Computed values

| Crystal | System | Method | net Bader charge of the iridium atom in the ground state [e] | Ir Bader charge (core-hole state, incl. hole charge) [e] |
|---|---|---|---|---|
| Ir(111)-(2×2)-O (θ = 1/4, fcc sites) | surface Ir atom (bonded to 9 Ir, and to S of the adsorbate; 1.1 Å below the adsorbate-free surface's top heavy atom) beside intact adsorbed BuSH, coverage = 0.98/nm2 | r2SCAN on r2SCAN+rVV10 geometries | 0.00 | -0.15 |